[r2SCAN meta-GGA] O vacancy with one H inside, in amorphous GaZnO (cation ratio Ga:Zn = 5:1), charge -1, with H bonded to Zn at 1.72 Å, Ga at 1.79 Å, and 2.42 Å from the nearest O (remark: a learned potential made the glass; this method's wavenumbers just missed their lab check): highest harmonic vibrational frequency of H = 1303 cm^-1, Bader atomic charge of H = -0.48 e
[r2SCAN meta-GGA] an O vacancy holding one H in amorphous In-Ga-Sn-Zn oxide (In:Ga:Sn:Zn = 2:1:1:2), charge +1, with H bonded to Zn at 1.77 Å, Sn at 1.82 Å, and 2.50 Å from the nearest O (remark: a learned potential made the glass; this method's wavenumbers just missed their lab check): highest harmonic vibrational frequency of H = 1644 cm^-1, Bader atomic charge of H = -0.45 e
[r2SCAN meta-GGA] O vacancy with one H inside, in amorphous GaZnO (cation ratio Ga:Zn = 1:1), charge +1, with H bonded to Zn at 1.65 Å, Ga at 1.78 Å, and 2.52 Å from the nearest O (remark: a learned potential made the glass; this method's wavenumbers just missed their lab check): highest harmonic vibrational frequency of H = 1564 cm^-1, Bader atomic charge of H = -0.46 e
[r2SCAN meta-GGA] single hydrogen atom at an oxygen vacancy site in amorphous In-Ga-Zn oxide, cation ratio In:Ga:Zn = 1:1:4, charge +1, with H bonded to Ga at 1.61 Å, Ga at 1.89 Å, and 2.35 Å from the nearest O (remark: a learned potential made the glass; this method's wavenumbers just missed their lab check): highest harmonic vibrational frequency of H = 1719 cm^-1, Bader atomic charge of H = -0.45 e
[r2SCAN meta-GGA] single hydrogen atom at an oxygen vacancy site in amorphous In-Ga-Zn oxide, cation ratio In:Ga:Zn = 1:3:6, charge -1, with H bonded to Zn at 1.68 Å, Ga at 1.90 Å, Zn at 2.22 Å, and 2.42 Å from the nearest O (remark: a learned potential made the glass; this method's wavenumbers just missed their lab check): highest harmonic vibrational frequency of H = 1369 cm^-1, Bader atomic charge of H = -0.48 e
[r2SCAN meta-GGA] O vacancy with one H inside, in amorphous InZnO (cation ratio In:Zn = 1:5), charge -1, with H bonded to Zn at 1.63 Å, Zn at 1.78 Å, and 2.78 Å from the nearest O (remark: a learned potential made the glass; this method's wavenumbers just missed their lab check): highest harmonic vibrational frequency of H = 1524 cm^-1, Bader atomic charge of H = -0.41 e
[r2SCAN meta-GGA] single hydrogen atom at an oxygen vacancy site in amorphous In-Ga-Zn oxide, cation ratio In:Ga:Zn = 3:2:1, charge +1, with H bonded to In at 1.87 Å, In at 1.97 Å, and 2.55 Å from the nearest O (remark: a learned potential made the glass; this method's wavenumbers just missed their lab check): highest harmonic vibrational frequency of H = 1493 cm^-1, Bader atomic charge of H = -0.46 e
[r2SCAN meta-GGA] single hydrogen atom at an oxygen vacancy site in amorphous In-Ga-Zn oxide, cation ratio In:Ga:Zn = 10:1:1, charge +1, with H bonded to In at 1.76 Å, In at 2.23 Å, and 2.58 Å from the nearest O (remark: a learned potential made the glass; this method's wavenumbers just missed their lab check): highest harmonic vibrational frequency of H = 1663 cm^-1, Bader atomic charge of H = -0.39 e
[r2SCAN meta-GGA] O vacancy with one H inside, in amorphous InGaO (cation ratio In:Ga = 2:1), charge -1, with H bonded to Ga at 1.55 Å, and 2.56 Å from the nearest O (remark: a learned potential made the glass; this method's wavenumbers just missed their lab check): highest harmonic vibrational frequency of H = 1917 cm^-1, Bader atomic charge of H = -0.42 e
[r2SCAN meta-GGA] single hydrogen atom at an oxygen vacancy site in amorphous In-Ga-Zn oxide, cation ratio In:Ga:Zn = 1:1:2, charge -1, with H bonded to Zn at 1.85 Å, In at 1.95 Å, Zn at 1.99 Å, and 2.56 Å from the nearest O (remark: a learned potential made the glass; this method's wavenumbers just missed their lab check): highest harmonic vibrational frequency of H = 1223 cm^-1, Bader atomic charge of H = -0.50 e
[r2SCAN meta-GGA] H_O (one H on an O site) in amorphous InGaZnO4, charge -1, with H bonded to Ga at 1.63 Å, In at 2.24 Å, and 2.49 Å from the nearest O (remark: a learned potential made the glass; this method's wavenumbers just missed their lab check): highest harmonic vibrational frequency of H = 1661 cm^-1, Bader atomic charge of H = -0.47 e
[r2SCAN meta-GGA] interstitial H in amorphous In-Zn oxide (In:Zn = 1:2), charge -1, with H bonded to Zn at 1.59 Å, Zn at 1.88 Å, In at 2.17 Å, and 2.43 Å from the nearest O (remark: a learned potential made the glass; this method's wavenumbers just missed their lab check): highest harmonic vibrational frequency of H = 1650 cm^-1, Bader atomic charge of H = -0.41 e